First-principles data

Compound	Symmetry	System	Theory	Remark	Result
(100) Y2Pd2Ga surface	P4/mbm	slab thickness = 11.2 Å	r²SCAN+D3(BJ)-ATM	-	density of states within about 0.2 eV of the Fermi level 0.581 states/eV per atom
YPd2Ge2	I4/mmm	-	GGA-PBEsol	-	density of states within about 0.2 eV of the Fermi level 0.525 states/eV per atom
Sr8Ag	I4/mmm	(001) surface, 4.4 Å film	HSE	doubtful	density of states within about 0.2 eV of the Fermi level 0.909 states/eV per atom
LaYRuPd	F-43m	(110) surface, 9.9 Å film	HSE	-	density of states within about 0.2 eV of the Fermi level 0.430 states/eV per atom
Au2Cu	I4/mmm	(001) surface, 11.4 Å film	HSEsol+SOC	doubtful	density of states within about 0.2 eV of the Fermi level 0.242 states/eV per atom
(001) PdAgF4 surface	P21/c	slab thickness = 8.4 Å	GGA-PBEsol	doubtful: a missing or small moment may come from starting with too little spin, or none	density of states within about 0.2 eV of the Fermi level 0.886 states/eV per atom
(100) BaPd2InAl surface	P4/nmm	slab thickness = 4.6 Å	r²SCAN+rVV10	doubtful	density of states within about 0.2 eV of the Fermi level 0.508 states/eV per atom
IrRhAl4	C2/m	-	HSE	-	density of states within about 0.2 eV of the Fermi level 0.147 states/eV per atom
(10-10) Hf6GaP2 surface	P-62m	slab thickness = 18.5 Å	r²SCAN+SOC	-	density of states within about 0.2 eV of the Fermi level 0.590 states/eV per atom
Zr2CoGa	P21/m	-	GGA-PBEsol	-	density of states within about 0.2 eV of the Fermi level 0.818 states/eV per atom
(110) VPd2Zn surface	P4/mmm	slab thickness = 7.7 Å	MS-B86bl	-	density of states within about 0.2 eV of the Fermi level 0.627 states/eV per atom; spin polarisation near the Fermi level 26.86 %; largest spin moment on one atom 2.197 μB
(100) UCoP2 surface	P4/nmm	slab thickness = 5.5 Å	LDA	-	density of states within about 0.2 eV of the Fermi level 1.871 states/eV per atom; spin polarisation near the Fermi level 59.09 %; largest spin moment on one atom 1.744 μB
Au2Zn2Al	Cmc21	(110) surface, 12.5 Å film	HSE	-	density of states within about 0.2 eV of the Fermi level 0.220 states/eV per atom
(010) HfTa5Mn6 surface	Cmmm	slab thickness = 19.4 Å	r²SCAN	-	density of states within about 0.2 eV of the Fermi level 0.448 states/eV per atom; spin polarisation near the Fermi level -35.79 %; largest spin moment on one atom 2.769 μB
(11-20) V4AuAsN2 surface	P-6m2	slab thickness = 4.5 Å	GGA-PBEsol	-	density of states within about 0.2 eV of the Fermi level 0.893 states/eV per atom
(11-20) Y2SnC surface	R-3m	slab thickness = 3.6 Å	SOGGA	-	density of states within about 0.2 eV of the Fermi level 0.463 states/eV per atom
(100) Ag2H2F5 surface	Immm	slab thickness = 5.3 Å	HSE	-	density of states within about 0.2 eV of the Fermi level 0.258 states/eV per atom
(100) ScNiSi3 surface	Cmmm	slab thickness = 3.8 Å	r²SCAN+rVV10	-	density of states within about 0.2 eV of the Fermi level 0.565 states/eV per atom
D022 MoNi3	I4/mmm	(100) surface, 5.3 Å film	HSE	-	density of states within about 0.2 eV of the Fermi level 0.600 states/eV per atom
(010) Sr8RhAu2 surface	C2/m	slab thickness = 9.6 Å	GGA-PBEsol	-	density of states within about 0.2 eV of the Fermi level 0.590 states/eV per atom
(001) Ta2Pd surface	Fmmm	slab thickness = 12.8 Å	rev-vdW-DF2	-	density of states within about 0.2 eV of the Fermi level 0.983 states/eV per atom
(110) MgZrZn2 surface	Fm-3m	slab thickness = 16.1 Å	GAM	-	density of states within about 0.2 eV of the Fermi level 0.463 states/eV per atom
CaGaAl2	-	(001) slab, ca. 11 Å thick, in the ordered crystal's own setting	r²SCAN	doubtful	density of states within about 0.2 eV of the Fermi level 0.393 states/eV per atom
Mg2Y2Cu	Ibam	(110) surface, 11.5 Å film	r²SCAN	-	density of states within about 0.2 eV of the Fermi level 1.009 states/eV per atom
(11-20) Ru2CoCu surface	P-6m2	slab thickness = 6.5 Å	HSEsol	-	density of states within about 0.2 eV of the Fermi level 0.433 states/eV per atom; spin polarisation near the Fermi level -25.51 %; largest spin moment on one atom 2.256 μB
Pd2AuAg2In2	C2/m	(100) surface, 9.1 Å film	optPBE-vdW	-	density of states within about 0.2 eV of the Fermi level 0.412 states/eV per atom
V3Ru3Ga2	R3m	(11-20) surface, 6.3 Å film	HSE	-	density of states within about 0.2 eV of the Fermi level 0.419 states/eV per atom
(110) La2AuCu surface	Pmn21	slab thickness = 7.9 Å	optB86b-vdW	-	density of states within about 0.2 eV of the Fermi level 1.005 states/eV per atom
SnAs	R3m	-	r²SCAN+D3(BJ)	-	density of states within about 0.2 eV of the Fermi level 0.040 states/eV per atom
(001) Y4CTe2 surface	C2/m	slab thickness = 14.6 Å	r²SCAN+SOC	-	density of states within about 0.2 eV of the Fermi level 0.580 states/eV per atom
Ta8Nb	I4/mmm	(110) surface, 13.9 Å film	r²SCAN+SOC	-	density of states within about 0.2 eV of the Fermi level 1.313 states/eV per atom
(10-11) Ag4Cu surface	R-3m	slab thickness = 9.8 Å	HSE12s	-	density of states within about 0.2 eV of the Fermi level 0.264 states/eV per atom